formula  symmetry  case  method  remark  result
Al₃Ag₄  R3m  (11-20) facet, 7.3 Å film  r2SCAN+D3(BJ)  -  WF 4.3 eV
tantalum disilicide (TaSi₂)  P3₂12  molybdenum-on-tantalum substitution, 1 in 9  PBEsol  -  substitutional energy 0.1 eV
Cu₄Ca₃Si₂  C2/m  neutral calcium monovacancy (13-fold site), 27-atom cell  r2SCAN+rVV10  -  density of states within about 0.4 eV of the Fermi energy 0.432 states/eV per atom
Ir₃Fe  P4/mmm  bismuth-on-iridium substitution (site 2 of 2), 1 in 24  LDA  doubtful  total magnetization of the cell 0.497 Bohr magnetons
Y8GeAs3Te3  R-3m  neutral C interstitial, 30-atom cell, from the pure elements  LDA  doubtful: it includes the strain energy of another functional's geometry  formation energy E_f 0.1 eV
AgNCO  P2₁/m  two-dimensional crystal, 1 layer  rVV10  -  calculated E_gap 2.8 eV
Mo₃TaSe₈  P-6m2  tellurium-on-selenium substitution (site 4 of 4), 1 in 24  GFN1-xTB (tight binding)  doubtful: it relaxed to a cell whose proportions differ from the given one's by over 8%  density of states within about 0.4 eV of the Fermi energy 0.328 states/eV per atom
potassium calcium bromide (KCaBr₃)  R-3  (0001) facet, 14.3 Å film  HSE12  -  calculated minimum vertical band gap 6.007 eV